First-principles data

According to PBE, AuCu3-type In3Y (remark: doubtful) has a mean Fermi speed of 6.621 10⁵ m/s.
Measurements on TbN (Fm-3m) find an ordered moment of 7 μB (rock salt, for Tb). At the WC level, terbium nitride [Fm-3m, cubic] shows a mean Fermi speed of 0.753 10⁵ m/s and a maximum atom-resolved spin moment of 5.994 μB.
At the PBE level, L12 AuCu3 (remark: doubtful) shows a mean Fermi speed of 8.358 10⁵ m/s.
At the PBE+D3(BJ) level, AgInSn [Cm] (remark: doubtful) shows a mean Fermi speed of 10.13 10⁵ m/s.